Computed values

An O atom (bonded to 2 In and 1 Ga; 2.79 Å from the defect) at an O vacancy holding one H (charge +1; as H on metal; the missing O was bonded to 4 In; nearest metals In at 2.1 Å, In at 2.1 Å, In at 2.4 Å, In at 2.5 Å and Ga at 3.4 Å) in amorphous indium gallium oxide with an atomic In:Ga ratio of 2:1 was studied in r2SCAN (remark: not checked against measurements; a learned potential made the glass; without the cell's charged background, about 0.2 eV higher per unit of positive charge; with the core hole its sign may differ), where its initial-state O 1s binding-energy shift (relative to its element's mean in the defect-free film) equals -0.22 eV and its initial-state O 1s binding-energy shift (relative to the same atom without the defect) equals 0.27 eV. Within r2SCAN, an O atom (bonded to 4 In; 2.44 Å from the defect) at interstitial H (charge -1; as H on metal; nearest metals In at 2.1 Å, In at 2.2 Å, In at 2.4 Å, In at 2.5 Å and In at 3.2 Å) in amorphous In2O3 (remark: not checked against measurements; a learned potential made the glass; usually not the lowest form at this charge; includes a lasting rearrangement of the glass; without the cell's charged background, about 0.2 eV higher per unit of positive charge; with the core hole its sign may differ) is found to have an initial-state O 1s binding-energy shift (relative to its element's mean in the defect-free film) of -0.43 eV and an initial-state O 1s binding-energy shift (relative to the same atom without the defect) of -0.26 eV. Within r2SCAN, an O atom (bonded to 1 Ga and 3 Zn; 2.44 Å from the defect) at an O vacancy with one H 3.5 Å away (charge -1; as H on metal; the missing O was bonded to 3 In and 1 Zn; the metals nearest to the vacant site are Zn at 1.5 Å, Zn at 1.7 Å, Zn at 1.8 Å, Zn at 2.4 Å and Zn at 3.2 Å) in InGaZnO₄ (amorphous) (remark: not checked against measurements; a learned potential made the glass; metals trap two of the electrons, and in HSE06 such forms are almost never as stable as charge +1; includes a lasting rearrangement of the glass; without the cell's charged background, about 0.2 eV higher per unit of positive charge; with the core hole its sign may differ) is found to have an initial-state O 1s binding-energy shift (relative to its element's mean in the defect-free film) of 0.87 eV and an initial-state O 1s binding-energy shift (relative to the same atom without the defect) of 0.40 eV. Within r2SCAN, an O atom (bonded to 3 In and 1 Zn; 3.14 Å from the defect) at an O vacancy (charge 0; the missing O was bonded to 3 In; nearest metals In at 1.7 Å, In at 1.9 Å, In at 2.0 Å, In at 3.6 Å and Zn at 3.7 Å) in amorphous mixed oxide of indium, gallium and zinc in the atomic proportions 3:1:1 (remark: not checked against measurements; a learned potential made the glass; with the core hole its sign may differ) is found to have an initial-state O 1s binding-energy shift (relative to its element's mean in the defect-free film) of 0.41 eV and an initial-state O 1s binding-energy shift (relative to the same atom without the defect) of 0.03 eV. Within r2SCAN, an O atom (bonded to 1 In, 1 Ga and 1 Zn; 2.57 Å from the defect) at interstitial H (charge +1; as a hydroxyl; nearest metals Ga at 2.3 Å, Ga at 2.4 Å, In at 2.8 Å, Ga at 2.9 Å and In at 3.0 Å) in amorphous mixed oxide of indium, gallium and zinc in the atomic proportions 1:2:1 (remark: not checked against measurements; a learned potential made the glass; includes a lasting rearrangement of the glass; without the cell's charged background, about 0.2 eV higher per unit of positive charge; with the core hole its sign may differ) is found to have an initial-state O 1s binding-energy shift (relative to its element's mean in the defect-free film) of -0.22 eV and an initial-state O 1s binding-energy shift (relative to the same atom without the defect) of 0.31 eV. An O atom (of a hydroxyl; neighbours In at 2.19 Å (which has 6 O), In at 2.26 Å (7 O), In at 2.26 Å (5 O); H at 0.977 Å; 0.98 Å from the defect) at interstitial H (charge -1; as a hydroxyl; nearest metals In at 2.4 Å, Ga at 2.6 Å, In at 2.6 Å, In at 2.7 Å and In at 2.8 Å) in amorphous In-Ga oxide (In:Ga = 3:1) was studied in r2SCAN (remark: not checked against measurements; a learned potential made the glass; it may ionize in a larger cell; metals trap two of the electrons, and in HSE06 such forms are almost never as stable as charge +1; without the cell's charged background, about 0.2 eV higher per unit of positive charge; with the core hole its sign may differ), where its initial-state O 1s binding-energy shift (relative to its element's mean in the defect-free film) equals 0.28 eV and its initial-state O 1s binding-energy shift (relative to the same atom without the defect) equals 0.75 eV. An O atom (bonded to 3 In and 1 Zn; 3.05 Å from the defect) at an O vacancy (charge +2; the missing O was bonded to 4 Zn; nearest metals Zn at 1.5 Å, Zn at 1.9 Å, Zn at 2.8 Å, Zn at 2.9 Å and Zn at 3.0 Å) in amorphous indium zinc oxide with an atomic In:Zn ratio of 1:3 was studied in r2SCAN (remark: not checked against measurements; a learned potential made the glass; includes a lasting rearrangement of the glass; without the cell's charged background, about 0.2 eV higher per unit of positive charge; with the core hole its sign may differ), where its initial-state O 1s binding-energy shift (relative to its element's mean in the defect-free film) equals 0.09 eV and its initial-state O 1s binding-energy shift (relative to the same atom without the defect) equals -0.04 eV. An O atom (bonded to 2 Ga and 2 Zn; 2.79 Å from the defect) at interstitial H (charge -1; as H on metal; nearest metals Zn at 1.6 Å, Zn at 1.7 Å, Ga at 2.8 Å, Ga at 3.3 Å and Zn at 3.4 Å) in amorphous gallium zinc oxide with an atomic Ga:Zn ratio of 1:1 was studied in r2SCAN (remark: not checked against measurements; a learned potential made the glass; usually not the lowest form at this charge; includes a lasting rearrangement of the glass; without the cell's charged background, about 0.2 eV higher per unit of positive charge; with the core hole its sign may differ), where its initial-state O 1s binding-energy shift (relative to its element's mean in the defect-free film) equals 0.52 eV and its initial-state O 1s binding-energy shift (relative to the same atom without the defect) equals -0.61 eV. Within r2SCAN, an O atom (bonded to 3 Ga; 2.61 Å from the defect) at an O vacancy with one H 2.5 Å away (charge -1; as H on metal; the missing O was bonded to 3 Ga; the metals nearest to the vacant site are Ga at 1.1 Å, Ga at 1.6 Å, Ga at 2.5 Å, Ga at 3.1 Å and Ga at 3.4 Å) in amorphous Ga2O3 (remark: not checked against measurements; a learned potential made the glass; metals trap two of the electrons; without the cell's charged background, about 0.2 eV higher per unit of positive charge; with the core hole its sign may differ) is found to have an initial-state O 1s binding-energy shift (relative to its element's mean in the defect-free film) of -0.11 eV and an initial-state O 1s binding-energy shift (relative to the same atom without the defect) of 0.02 eV. An O atom (bonded to 2 Ga and 1 Zn; 3.44 Å from the defect) at two interstitial H from a split H2 (charge 0; as one H on metal and a hydroxyl; the metals nearest to either H are Ga at 1.6 Å, Ga at 2.4 Å, Ga at 2.5 Å, Zn at 2.8 Å and Ga at 3.0 Å) in amorphous gallium zinc oxide with an atomic Ga:Zn ratio of 5:1 was studied in r2SCAN (remark: not checked against measurements; a learned potential made the glass; with the core hole its sign may differ), where its initial-state O 1s binding-energy shift (relative to its element's mean in the defect-free film) equals 0.75 eV and its initial-state O 1s binding-energy shift (relative to the same atom without the defect) equals 0.40 eV. An O atom (bonded to 2 In and 2 Ga; 3.26 Å from the defect) at an O vacancy holding one H (charge +1; as H on metal; the missing O was bonded to 1 In and 2 Ga; nearest metals Ga at 1.7 Å, In at 2.2 Å, Ga at 2.4 Å, In at 3.2 Å and Ga at 3.6 Å) in amorphous indium gallium oxide with an atomic In:Ga ratio of 1:2 was studied in r2SCAN (remark: not checked against measurements; a learned potential made the glass; without the cell's charged background, about 0.2 eV higher per unit of positive charge; with the core hole its sign may differ), where its initial-state O 1s binding-energy shift (relative to its element's mean in the defect-free film) equals 0.69 eV and its initial-state O 1s binding-energy shift (relative to the same atom without the defect) equals 0.14 eV. Within r2SCAN, an O atom (bonded to 4 In; 3.10 Å from the defect) at interstitial H (charge -1; as a hydroxyl; nearest metals In at 2.4 Å, In at 2.6 Å, Zn at 2.7 Å, Zn at 2.7 Å and In at 2.8 Å) in amorphous indium zinc oxide with an atomic In:Zn ratio of 2:1 (remark: not checked against measurements; a learned potential made the glass; it may ionize in a larger cell; metals trap two of the electrons, and in HSE06 such forms are almost never as stable as charge +1; without the cell's charged background, about 0.2 eV higher per unit of positive charge; with the core hole its sign may differ) is found to have an initial-state O 1s binding-energy shift (relative to its element's mean in the defect-free film) of 0.10 eV and an initial-state O 1s binding-energy shift (relative to the same atom without the defect) of -0.15 eV. An O atom (bonded to 3 In and 1 Zn; 3.52 Å from the defect) at an O vacancy (charge +2; the missing O was bonded to 1 In, 1 Ga and 1 Zn; nearest metals Zn at 2.3 Å, In at 2.4 Å, Ga at 2.6 Å, In at 3.0 Å and In at 3.2 Å) in amorphous mixed oxide of indium, gallium and zinc in the atomic proportions 2:3:1 was studied in r2SCAN (remark: not checked against measurements; a learned potential made the glass; includes a lasting rearrangement of the glass; without the cell's charged background, about 0.2 eV higher per unit of positive charge; with the core hole its sign may differ), where its initial-state O 1s binding-energy shift (relative to its element's mean in the defect-free film) equals 0.96 eV and its initial-state O 1s binding-energy shift (relative to the same atom without the defect) equals 0.46 eV. An O atom (bonded to 3 In and 1 Zn; 3.08 Å from the defect) at an O vacancy holding two H (charge 0; as two H on metals; the missing O was bonded to 3 In; nearest metals In at 1.8 Å, In at 2.2 Å, In at 2.3 Å, In at 3.1 Å and In at 3.3 Å) in amorphous indium zinc oxide with an atomic In:Zn ratio of 5:1 was studied in r2SCAN (remark: not checked against measurements; a learned potential made the glass; includes a lasting rearrangement of the glass; with the core hole its sign may differ), where its initial-state O 1s binding-energy shift (relative to its element's mean in the defect-free film) equals 0.43 eV and its initial-state O 1s binding-energy shift (relative to the same atom without the defect) equals 0.11 eV. An O atom (bonded to 3 Ga; 3.85 Å from the defect) at interstitial H (charge +1; as a hydroxyl; nearest metals Ga at 2.3 Å, Ga at 2.5 Å, Ga at 2.5 Å, Ga at 2.7 Å and Zn at 2.8 Å) in amorphous gallium zinc oxide with an atomic Ga:Zn ratio of 2:1 was studied in r2SCAN (remark: not checked against measurements; a learned potential made the glass; includes a lasting rearrangement of the glass; without the cell's charged background, about 0.2 eV higher per unit of positive charge; with the core hole its sign may differ), where its initial-state O 1s binding-energy shift (relative to its element's mean in the defect-free film) equals 0.16 eV and its initial-state O 1s binding-energy shift (relative to the same atom without the defect) equals 0.18 eV. An O atom (bonded to 4 Zn; 3.17 Å from the defect) at an O vacancy holding one H (charge -1; as H on metal; the missing O was bonded to 2 In and 2 Zn; nearest metals Zn at 1.8 Å, In at 1.9 Å, In at 1.9 Å, Zn at 2.5 Å and Zn at 3.1 Å) in amorphous In-Ga-Zn oxide (In:Ga:Zn = 5:1:6) was studied in r2SCAN (remark: not checked against measurements; a learned potential made the glass; the structure isn't a minimum in HSE06; metals trap two of the electrons, and in HSE06 such forms are almost never as stable as charge +1; without the cell's charged background, about 0.2 eV higher per unit of positive charge; with the core hole its sign may differ), where its initial-state O 1s binding-energy shift (relative to its element's mean in the defect-free film) equals 0.09 eV and its initial-state O 1s binding-energy shift (relative to the same atom without the defect) equals 0.10 eV. An O atom (neighbours Ga at 1.81 Å (which has 4 O), Zn at 1.98 Å (4 O), In at 2.08 Å (5 O)) in amorphous mixed oxide of indium, gallium and zinc in the atomic proportions 1:4:1 (defect-free quenched configuration #4) was studied in r2SCAN (remark: not checked against measurements; a learned potential made the glass), where its initial-state O 1s binding-energy shift (relative to its element's mean in the defect-free film) equals -0.09 eV. Within r2SCAN, an O atom (bonded to 1 In, 2 Ga and 2 Zn; to 1 In, 2 Ga and 1 Zn without the defect; 3.44 Å from the defect) at an O vacancy with one H 3.3 Å away (charge -1; as H on metal; the missing O was bonded to 3 In and 1 Zn; the metals nearest to the vacant site are In at 1.7 Å, In at 2.1 Å, In at 2.5 Å, In at 2.7 Å and Zn at 3.7 Å) in amorphous mixed oxide of indium, gallium and zinc in the atomic proportions 3:1:2 (remark: not checked against measurements; a learned potential made the glass; it may ionize in a larger cell; metals trap two of the electrons, and in HSE06 such forms are almost never as stable as charge +1; without the cell's charged background, about 0.2 eV higher per unit of positive charge; with the core hole its sign may differ) is found to have an initial-state O 1s binding-energy shift (relative to its element's mean in the defect-free film) of -0.17 eV and an initial-state O 1s binding-energy shift (relative to the same atom without the defect) of 0.00 eV. Within r2SCAN, an O atom (bonded to 2 In and 2 Zn; 3.03 Å from the defect) at an O vacancy holding two H (charge 0; as two H on metals; the missing O was bonded to 1 In and 3 Zn; nearest metals Zn at 1.8 Å, In at 1.8 Å, Zn at 2.2 Å, Zn at 2.7 Å and In at 3.2 Å) in amorphous In-Zn oxide (In:Zn = 1:2) (remark: not checked against measurements; a learned potential made the glass; with the core hole its sign may differ) is found to have an initial-state O 1s binding-energy shift (relative to its element's mean in the defect-free film) of 0.07 eV and an initial-state O 1s binding-energy shift (relative to the same atom without the defect) of 0.01 eV. An O atom (bonded to 4 Zn; 3.88 Å from the defect) at interstitial H (charge -1; as a hydroxyl; nearest metals Zn at 2.4 Å, Ga at 2.4 Å, Zn at 2.5 Å, Zn at 2.7 Å and Zn at 2.7 Å) in amorphous Ga-Zn oxide (Ga:Zn = 1:5) was studied in r2SCAN (remark: not checked against measurements; a learned potential made the glass; metals trap two of the electrons, and in HSE06 such forms are almost never as stable as charge +1; includes a lasting rearrangement of the glass; without the cell's charged background, about 0.2 eV higher per unit of positive charge; with the core hole its sign may differ), where its initial-state O 1s binding-energy shift (relative to its element's mean in the defect-free film) equals -0.20 eV and its initial-state O 1s binding-energy shift (relative to the same atom without the defect) equals 0.24 eV. Within r2SCAN, an O atom (bonded to 2 Ga and 1 Zn; 2.97 Å from the defect) at interstitial H (charge -1; as a hydroxyl; nearest metals Zn at 2.5 Å, Ga at 2.5 Å, Zn at 2.6 Å, Ga at 2.7 Å and Zn at 2.8 Å) in amorphous gallium zinc oxide with an atomic Ga:Zn ratio of 1:2 (remark: not checked against measurements; a learned potential made the glass; it may ionize in a larger cell; metals trap two of the electrons, and in HSE06 such forms are almost never as stable as charge +1; without the cell's charged background, about 0.2 eV higher per unit of positive charge; with the core hole its sign may differ) is found to have an initial-state O 1s binding-energy shift (relative to its element's mean in the defect-free film) of -0.24 eV and an initial-state O 1s binding-energy shift (relative to the same atom without the defect) of -0.69 eV. Within r2SCAN, an O atom (bonded to 2 In and 1 Ga; 3.36 Å from the defect) at an O vacancy holding one H (charge +1; as H on metal; the missing O was bonded to 1 In and 2 Ga; nearest metals Ga at 1.7 Å, Ga at 1.8 Å, In at 2.6 Å, Ga at 3.3 Å and In at 3.7 Å) in amorphous indium gallium oxide with an atomic In:Ga ratio of 1:5 (remark: not checked against measurements; a learned potential made the glass; without the cell's charged background, about 0.2 eV higher per unit of positive charge; with the core hole its sign may differ) is found to have an initial-state O 1s binding-energy shift (relative to its element's mean in the defect-free film) of -0.41 eV and an initial-state O 1s binding-energy shift (relative to the same atom without the defect) of 0.05 eV. Within r2SCAN, an O atom (bonded to 3 Ga; 3.52 Å from the defect) at interstitial H (charge +1; as a hydroxyl; nearest metals Ga at 2.3 Å, Ga at 2.4 Å, Zn at 2.5 Å, Zn at 2.9 Å and Ga at 3.1 Å) in amorphous In-Ga-Zn oxide (In:Ga:Zn = 1:3:2) (remark: not checked against measurements; a learned potential made the glass; includes a lasting rearrangement of the glass; without the cell's charged background, about 0.2 eV higher per unit of positive charge; with the core hole its sign may differ) is found to have an initial-state O 1s binding-energy shift (relative to its element's mean in the defect-free film) of 0.08 eV and an initial-state O 1s binding-energy shift (relative to the same atom without the defect) of 0.44 eV. Within r2SCAN, an O atom (bonded to 3 In and 1 Zn; 2.94 Å from the defect) at interstitial H (charge -1; as H on metal; nearest metals Zn at 1.7 Å, Zn at 1.7 Å, Zn at 2.6 Å, Zn at 2.7 Å and Zn at 3.0 Å) in amorphous mixed oxide of indium, gallium and zinc in the atomic proportions 2:1:3 (remark: not checked against measurements; a learned potential made the glass; usually not the lowest form at this charge; includes a lasting rearrangement of the glass; without the cell's charged background, about 0.2 eV higher per unit of positive charge; with the core hole its sign may differ) is found to have an initial-state O 1s binding-energy shift (relative to its element's mean in the defect-free film) of -0.18 eV and an initial-state O 1s binding-energy shift (relative to the same atom without the defect) of 0.15 eV. Within r2SCAN, an O atom (bonded to 1 Ga and 2 Zn; 3.17 Å from the defect) at an O vacancy (charge +2; the missing O was bonded to 2 In, 1 Ga and 1 Zn; nearest metals In at 2.3 Å, Zn at 2.5 Å, Ga at 2.8 Å, In at 2.8 Å and Ga at 3.0 Å) in amorphous In-Ga-Zn oxide (In:Ga:Zn = 1:1:2) (remark: not checked against measurements; a learned potential made the glass; without the cell's charged background, about 0.2 eV higher per unit of positive charge; with the core hole its sign may differ) is found to have an initial-state O 1s binding-energy shift (relative to its element's mean in the defect-free film) of -0.44 eV and an initial-state O 1s binding-energy shift (relative to the same atom without the defect) of -0.14 eV. Within r2SCAN, an O atom (bonded to 1 In and 2 Ga; 2.86 Å from the defect) at interstitial H (charge -1; as a hydroxyl; nearest metals In at 2.4 Å, Ga at 2.6 Å, In at 2.8 Å, Ga at 3.1 Å and Ga at 3.3 Å) in amorphous indium gallium oxide with an atomic In:Ga ratio of 1:1 (remark: not checked against measurements; a learned potential made the glass; metals trap two of the electrons, and in HSE06 such forms are almost never as stable as charge +1; without the cell's charged background, about 0.2 eV higher per unit of positive charge; with the core hole its sign may differ) is found to have an initial-state O 1s binding-energy shift (relative to its element's mean in the defect-free film) of -0.38 eV and an initial-state O 1s binding-energy shift (relative to the same atom without the defect) of 0.08 eV. Within r2SCAN, an O atom (bonded to 4 Zn; 3.01 Å from the defect) at interstitial H (charge -1; as H on metal; nearest metals Zn at 1.6 Å, Zn at 1.6 Å, Zn at 2.6 Å, Zn at 2.7 Å and Zn at 2.9 Å) in amorphous In-Zn oxide (In:Zn = 1:5) (remark: not checked against measurements; a learned potential made the glass; the structure isn't a minimum in HSE06; usually not the lowest form at this charge; includes a lasting rearrangement of the glass; without the cell's charged background, about 0.2 eV higher per unit of positive charge; with the core hole its sign may differ) is found to have an initial-state O 1s binding-energy shift (relative to its element's mean in the defect-free film) of 0.05 eV and an initial-state O 1s binding-energy shift (relative to the same atom without the defect) of -0.17 eV. An O atom (bonded to 2 In, 1 Ga and 1 Zn; 3.57 Å from the defect) at interstitial H (charge +1; as a hydroxyl; nearest metals Ga at 2.4 Å, Zn at 2.7 Å, In at 2.7 Å, Ga at 2.8 Å and In at 3.2 Å) in amorphous mixed oxide of indium, gallium and zinc in the atomic proportions 3:2:1 was studied in r2SCAN (remark: not checked against measurements; a learned potential made the glass; without the cell's charged background, about 0.2 eV higher per unit of positive charge; with the core hole its sign may differ), where its initial-state O 1s binding-energy shift (relative to its element's mean in the defect-free film) equals -0.16 eV and its initial-state O 1s binding-energy shift (relative to the same atom without the defect) equals -0.05 eV. Within r2SCAN, an O atom (bonded to 2 In and 2 Zn; 2.53 Å from the defect) at an O vacancy holding one H (charge -1; as H on metal; the missing O was bonded to 3 In and 1 Zn; nearest metals In at 2.0 Å, In at 2.0 Å, Zn at 2.3 Å, In at 2.7 Å and Zn at 3.2 Å) in amorphous In-Ga-Zn oxide (In:Ga:Zn = 4:2:3) (remark: not checked against measurements; a learned potential made the glass; it may ionize in a larger cell; metals trap two of the electrons, and in HSE06 such forms are almost never as stable as charge +1; without the cell's charged background, about 0.2 eV higher per unit of positive charge; with the core hole its sign may differ) is found to have an initial-state O 1s binding-energy shift (relative to its element's mean in the defect-free film) of -0.22 eV and an initial-state O 1s binding-energy shift (relative to the same atom without the defect) of 0.04 eV.